{"compound": "ordered Ga0.625Al0.375Te0.375Se0.625", "space_group": "P3m1, #156", "system": "under an applied pressure of 1 GPa", "method": "r2SCAN+D3(BJ)", "calculated bandgap [eV]": 0.76}